{"compound": "monoclinic AlCs3Ge2O7", "space_group": "C2/c", "system": "at 300 K", "method": "r2SCAN", "phonon thermal conductivity in the a direction inside one 100 nm grain [W/m-K]": 0.91, "κL ∥ b (within one 100 nm grain) [W/m-K]": 0.46, "c-axis lattice thermal conductivity of a single 100 nm grain [W/m-K]": 1.4}
{"compound": "Te2SeO7", "space_group": "Pmn21", "system": "holes", "method": "HSE06 with spin–orbit coupling", "S at carrier concentration 1e+18 cm⁻³ and T = 600 K [μV K⁻¹]": 661, "S at carrier concentration 1e+19 cm⁻³ and T = 600 K [μV K⁻¹]": 463, "S at carrier concentration 1e+20 cm⁻³ and T = 600 K [μV K⁻¹]": 268, "S at carrier concentration 1e+21 cm⁻³ and T = 600 K [μV K⁻¹]": 93}
{"compound": "rhombohedral lanthanum iridium oxide (La6IrO12)", "space_group": "R-3", "method": "r2SCAN", "linear strain along a (%) per 1% increase in volume": 0.33, "axial strain εc (%) at a volume strain of 1%": 0.35}
{"compound": "triclinic FeSnB2O6", "space_group": "P-1", "method": "r2SCAN+U and HSE06", "ε(0)": 8}
{"compound": "orthorhombic Li4CaB2O6", "space_group": "Pnnm", "method": "r2SCAN", "highest polar longitudinal optical phonon frequency [cm⁻¹]": 1394}
{"compound": "SrAl2Si2", "space_group": "P-3m1", "system": "electrons", "method": "r2SCAN with spin–orbit coupling", "remark": "The undoped crystal's own electrons and holes change the coefficient by 10 μV/K or more up to 10²⁰ per cm³ at 300 K, up to 10²⁰ at 600 K and up to 10²⁰ at 900 K, and the second set's often at heavier doping and lower temperature too. Those values hang on the overlap, and on giving electrons and holes the same relaxation time. r2SCAN can close a real gap. HSE06 gives these bands no gap", "S at carrier concentration 1e+18 cm⁻³ and T = 900 K [μV K⁻¹]": -58, "S at carrier concentration 1e+19 cm⁻³ and T = 900 K [μV K⁻¹]": -59, "S at carrier concentration 1e+20 cm⁻³ and T = 900 K [μV K⁻¹]": -70, "S at carrier concentration 1e+21 cm⁻³ and T = 900 K [μV K⁻¹]": -75}
{"compound": "LiLaGe2", "space_group": "Pnma", "method": "r2SCAN with spin–orbit coupling", "remark": "The undoped crystal's own electrons and holes change the coefficient by 10 μV/K or more up to 10²¹ per cm³ at 300 K, up to 10²¹ at 600 K and up to 10²¹ at 900 K, and the second set's often at heavier doping and lower temperature too. Those values, of which some even have their sign reversed, hang on the overlap, and on giving electrons and holes the same relaxation time. r2SCAN can close a real gap. HSE06 gives these bands no gap", "300 K intrinsic carrier concentration [cm⁻³]": 8.3e+20, "600 K intrinsic carrier concentration [cm⁻³]": 8.8e+20, "900 K intrinsic carrier concentration [cm⁻³]": 9.9e+20}
{"compound": "trigonal Mg2CaSbAs", "space_group": "P3m1", "method": "r2SCAN+rVV10 and r2SCAN", "average LO phonon energy [meV]": 30}
{"compound": "tetragonal ordered Mg0.5Cd0.5Te", "space_group": "P-4m2", "system": "holes in the valence band", "method": "HSE06 with spin–orbit coupling", "maximum S²σ/τ at 300 K [×10¹⁰ W/(m K² s)]": 7.0, "maximum S²σ/τ at 600 K [×10¹⁰ W/(m K² s)]": 20, "maximum S²σ/τ at 900 K [×10¹⁰ W/(m K² s)]": 38}
{"compound": "orthorhombic iron oxyfluoride (FeOF)", "space_group": "Pmn2_1", "method": "r2SCAN+U and HSE06", "wavenumber ν̃ of the most intense IR line [cm⁻¹]": 462, "integrated intensity of the strongest infrared absorption band [km/mol]": 669, "infrared intensity sum [km/mol]": 2174, "highest polar longitudinal optical phonon frequency [cm⁻¹]": 771}
{"compound": "tetragonal silver copper indium sulfide (AgCuIn2S4)", "space_group": "I-4", "system": "at 300 K", "method": "r2SCAN", "median mean free path (MFP) of heat-conducting phonons [nm]": 81, "median group velocity of heat-carrying phonons [km s⁻¹]": 1.9, "median τph (heat carriers) [ps]": 40}
{"compound": "monoclinic vanadium diphosphide (VP2)", "space_group": "C2/m", "method": "r2SCAN with spin–orbit coupling", "remark": "The undoped crystal's own electrons and holes change the coefficient by 10 μV/K or more up to 10²¹ per cm³ at 300 K, up to 10²¹ at 600 K and up to 10²¹ at 900 K, and the second set's often at heavier doping and lower temperature too. Those values, of which some even have their sign reversed, hang on the overlap, and on giving electrons and holes the same relaxation time. r2SCAN can close a real gap. HSE06 gives these bands no gap", "intrinsic Seebeck coefficient at 300 K [μV K⁻¹]": 0, "intrinsic Seebeck coefficient at 600 K [μV K⁻¹]": -10, "intrinsic Seebeck coefficient at 900 K [μV K⁻¹]": -7}